Calculated properties

DFT (r2SCAN) gives Al on C's site next to Al on C's site in C (Fd-3m) (in its lowest form at each charge) a relaxation volume in charge state 0 of 16.6 Å3, a formation energy sensitivity to equibiaxial tensile strain in the (001) plane for the defect with charge 0, ∂E_form/∂ε of -834 meV/%, a dE_f/dε for uniaxial stress ∥ [110] (ε > 0 in tension, q = 0, min. over orientations) of -550 meV/% and a strain derivative of the defect formation energy for uniaxial stress along [110] (tensile strain positive), charge state 0, maximum over defect orientations of -272 meV/%.